Computed values

amorphous indium zinc oxide with an atomic In:Zn ratio of 2:1, O atom (neighbours Zn at 2.06 Å (which has 4 O), In at 2.12 Å (5 O), In at 2.16 Å (5 O), In at 2.52 Å (6 O); 1.9 Å from the defect) at an O vacancy (charge +2; the missing O was bonded to 3 In; nearest metals In at 1.9 Å, In at 2.2 Å, In at 2.5 Å, In at 3.0 Å and In at 3.2 Å), 1 eV broadening, energy scale calibrated to ZnO's measured peak / r2SCAN with half a core hole (remark: such values missed their lab check; a learned potential made the glass) / onset of the O K-edge absorption (where the cross-section reaches 0.25 Mb): 530.88 eV / centroid of the O K-edge absorption (over 528 to 548 eV): 538.30 eV / peak energy of the O K-edge absorption (1st of 4 peaks): 532.8 eV / peak energy of the O K-edge absorption (2nd of 4 peaks): 536.3 eV / peak energy of the O K-edge absorption (3rd of 4 peaks): 541.8 eV / peak energy of the O K-edge absorption (4th of 4 peaks): 545.7 eV